DFT results

compound	symmetry	theory	result
Cs2(N3)Cl	P4/mbm, tetragonal	r2SCAN+rVV10	distance to the next valence band 0.27 eV
RbNa2Tl3Cl6	C2/m, monoclinic	r2SCAN+rVV10	electron effective mass 1.20 electron masses